Compound; Symmetry; Case; Functional; Remark; Result
Sr2ZnBiSb; Cmc2_1; -; r²SCAN+rVV10 and r²SCAN; -; "effective e33 along the optimum direction 1.08 C/m2; maximum d33 over all directions 58.2 pC/N; max. piezo charge constant d (shear mode) 68.3 pC/N; hydrostatic d coefficient magnitude 19.7 pC/N; effective g33 along the optimum direction 236 mV m/N; maximum k_t² 16.7 %"
beta-SnSe; -; Sn 3d5/2 core level; HSE06; -; VBM-referenced binding energy (BE) 482.95 eV
ordered Cd0.5Zn0.5Te; Cm; -; r²SCAN + spin-orbit coupling; -; "undoped conductivity σ divided by scattering time τ at 600 K 2.7e-05 ×10¹⁸ per Ω m s; undoped conductivity σ divided by scattering time τ at 900 K 0.0025 ×10¹⁸ per Ω m s"
Ba4In6O13; Iba2; hole carriers; r²SCAN + spin-orbit coupling; The undoped crystal's own electrons and holes change the coefficient by 10 μV/K or more up to 10¹⁸ per cm³ at 900 K, and the second set's often at heavier doping and lower temperature too. Those values hang on the gap, and on giving electrons and holes the same relaxation time. r2SCAN usually makes a gap too narrow. HSE06 gives these bands a gap of 1.65 eV; "thermoelectric power (TEP) at 900 K with doping of 1e+18 per cubic centimetre 498 uV/K; thermoelectric power (TEP) at 900 K with doping of 1e+19 per cubic centimetre 397 uV/K; thermoelectric power (TEP) at 900 K with doping of 1e+20 per cubic centimetre 201 uV/K; thermoelectric power (TEP) at 900 K with doping of 1e+21 per cubic centimetre 41 uV/K"
SrAuScS3; P21/m; at 300 K; r2SCAN; "metallic, and in good metals electrons carry most of the heat; the lattice part leaves out scattering by electrons, so may be too high"; "lattice contribution to the thermal conductivity 2.1 W/m-K; lattice thermal conductivity κ_pure of isotopically pure material 2.1 W/m-K; phonon thermal conductivity κph in grains of size 100 nm 1.7 W/m-K; phonon thermal diffusivity Dph 1.2 mm²/s; isochoric heat capacity per unit volume 1.76 MJ/(m³ K); anharmonic phonon linewidth as a percentage of phonon frequency (weighted by heat capacity) 2.5"
B20 PtAl; P213; -; r2SCAN; -; energy below which phonons contribute half of the electrical resistivity at 77 K 12 meV
ordered AgGaTe0.5S1.5; C2; -; r2SCAN; -; elastic stiffness C46 -3.8 GPa
SrB12H12; P31c; electrons; HSE06 + spin-orbit coupling; -; "thermoelectric power (TEP) at 600 K with doping of 1e+18 per cubic centimetre -741 uV/K; thermoelectric power (TEP) at 600 K with doping of 1e+19 per cubic centimetre -543 uV/K; thermoelectric power (TEP) at 600 K with doping of 1e+20 per cubic centimetre -351 uV/K; thermoelectric power (TEP) at 600 K with doping of 1e+21 per cubic centimetre -185 uV/K"